Crystal & Space group & System & Functional & Remark & Result \\
\hline
Si(100)-(2×1) passivated with one Br per dimer atom (two per dimer) & - & etch step Br2(g) → Br (on its neighbour Si and the site's own Si) + Br (on the site's own Si), with the surface's Si-Si (the named bond) parted (the first reaction of Br2 near the Si-Si back bond of (*Si)2SiBr2; once the site has reacted with 1 Br2), 1.18 nm² cell & r2SCAN+rVV10 & includes the strain of a crowded layer; one ligand starts as a bridge to another atom; the saddle covers only a later part of the step & Br-Br distance at the transition state, a bond that the reaction breaks 2.34 Å; lower bound on the imaginary frequency of the transition state 49 cm⁻¹ \\
TiB2 & P6/mmm & interstitial Li & optB86b-vdW on r2SCAN geometries & not checked against measurements; may not be converged with the cell's size & heat of solution of Li from bulk lithium 6.19 eV \\
second intermediate in the aqueous cleavage of the Ge-Ge bond of Ge(OH)2F-GeH3 (a cluster model of germanium) by F⁻ & - & 3 further explicit waters, etchant at 1 mol/L, associative path; at this point: adduct & B3LYP-D4/C-PCM & - & Ge–Ge distance to the leaving group 2.462 Å \\
amorphous InZnO_x (In/Zn = 2/1) & - & In atom (bonded to 6 O; 3.67 Å from the defect) at an O vacancy (charge +2; the missing O was bonded to 2 In and 2 Zn; nearest metals Zn at 2.1 Å, In at 2.4 Å, Zn at 2.5 Å, In at 2.7 Å and In at 3.2 Å) & r2SCAN & not checked against measurements; a learned potential made the glass; without the cell's charged background, about 0.2 eV higher per unit of positive charge; with the core hole its sign may differ & In 1s binding energy shift without final-state effects, relative to the In average in the defect-free film -0.28 eV; In 1s binding energy shift without final-state effects, relative to the same atom in the absence of the defect 0.07 eV \\
gas-phase ion-pair formation e⁻ + CoCp(CO)(thf) → CoCp(CO)⁻ + THF⁺ + e⁻ & - & thf: tetrahydrofuran & r2SCAN-D4//ωB97X-D3(BJ) & not checked against measurements; a ground state's spin is unsure & reaction threshold energy from thermochemistry at 0 K 8.32 eV \\
splitting of surface-bound SiH₂I₂ into surface-bound SiHI₂ and H on the Co/Si-terminated (100) face of CoSi already carrying 13.7 adsorbed silicon atoms per square nanometer & - & 1.17 nm² cell & r2SCAN+rVV10//rev-vdW-DF2 & not checked against measurements; the slab's lower magnetic state isn't used & reaction energy relative to isolated adsorbed species, without coadsorbate interactions -1.08 eV \\
the reaction Co(CH3CH(CH2)CH3)(tmeda)Cl* + H* → Co(tmeda)Cl* + CH3CH(CH3)CH3* on Al/Co-terminated CoAl(110) & - & tmeda: tetramethylethylenediamine & harmonic transition-state theory on optB88-vdW//rev-vdW-DF2 & the same calculation in rev-vdW-DF2 missed its lab check on barriers; a bond is so stretched that an adsorbate may be little more than its pieces; the program warned about an electronic state; the barrier may be far too high, as the path may not begin at the reactant's lowest pose; the path may not begin at the reactant's pose & base-10 logarithm of the per-site forward rate constant in s⁻¹ at 200 °C and unit coverages 2.8; base-10 logarithm of the per-site forward rate constant in s⁻¹ at 300 °C and unit coverages 4.7; base-10 logarithm of the per-site forward rate constant in s⁻¹ at 400 °C and unit coverages 5.9 \\
α-cristobalite SiO2(101) with 4.9 single silanols per nm² & - & reaction O-WF5* + MeNH2 → O-WF4(NHMe)* + HF (co-reactant's ligand exchange; following O-H* + WF6 → O-WF5* + HF; the grafted W is bonded to one O of the surface), 1.63 nm² cell & transition-state theory on HSE06-D3(BJ)//r2SCAN+rVV10 & r2SCAN+rVV10 missed its lab check on barriers; a higher saddle may lie on the way & base-10 logarithm of the forward reaction rate (s⁻¹ per vacant site) for the gaseous reactant at 1 Torr and 100 °C 0.6; base-10 logarithm of the forward reaction rate (s⁻¹ per vacant site) for the gaseous reactant at 1 Torr and 200 °C 0.7; base-10 logarithm of the forward reaction rate (s⁻¹ per vacant site) for the gaseous reactant at 1 Torr and 300 °C 0.8; base-10 logarithm of the forward reaction rate (s⁻¹ per vacant site) for the gaseous reactant at 1 Torr and 400 °C 0.8; log10 of the rate constant (s⁻¹) for reaction from the adsorbed state at 100 °C 2.7; log10 of the rate constant (s⁻¹) for reaction from the adsorbed state at 200 °C 5.2 \\
monoclinic HfO₂ (P21/c) alloyed with La and V at 3.12% and 3.12% of the metal sites, respectively & - & stress-free, one quasi-random Hf30LaVO64 cell & LDA & - & mean static k value at fixed strain 19.2; ε_min^S (static, smallest principal value) 15.3; middle principal static relative permittivity at fixed strain 20.2; largest principal static dielectric constant at fixed strain 22.1 \\
bond-breaking step (CH₃)₂NNH₂* → CH₃N(CH₂)NH₂* + hydrogen adatom on ruthenium (0001) with a preadsorbed CO density of 9.8 nm⁻² & - & 1.02 nm² cell & harmonic transition-state theory on r2SCAN+rVV10//rev-vdW-DF2 & the same calculation in rev-vdW-DF2 missed its lab check on clean surfaces' barriers; the layer rearranges into a higher form than its reference, and a lower one may exist; any barrier to entering the layer is left out; may be too fast, as any rise to the separated fragments isn't counted & log10(sr) at 300 °C, with sr the reactive sticking coefficient without blocking by the layer 0.0 \\
reaction Rh(CH2CHCHCH2)(Cp)* + O* → Rh(CH2CHCHCH)(Cp)* + OH* on Rh(100) & - & - & harmonic transition-state theory on r2SCAN+rVV10//rev-vdW-DF2 & the same calculation in rev-vdW-DF2 missed its lab check on barriers; an adsorbate's ring lies on the surface, and has nearly left its metal & base-10 logarithm of the per-site forward rate constant in s⁻¹ at 200 °C and unit coverages 0.2; base-10 logarithm of the per-site forward rate constant in s⁻¹ at 300 °C and unit coverages 2.2; base-10 logarithm of the per-site forward rate constant in s⁻¹ at 400 °C and unit coverages 3.6; log10 of the reverse rate coefficient in s⁻¹ per surface site at 300 °C, for unit coverages of the reacting species -0.3 \\
ordered Mg₀.₂₅Zn₀.₇₅Se & P4̄3m, no. 215 & In atom occupying a Zn lattice site (In_Zn), an ordered alloy, with the pure elements as reservoirs & r2SCAN with HSE06 band edges & not checked against measurements & defect formation energy with EF halfway between the VBM and CBM 0.29 eV; defect charge state q (EF at midgap) 1 e \\